First-principles data

Task: estimate the optB86b-vdW on r2SCAN geometries result for Cr migration by the vacancy mechanism in RhAl (Pm-3m) (on Al's site, paired with a vacancy of Al) (remark: not checked against measurements).
Answer: solute-vacancy binding energy (positive if they attract) -0.05 eV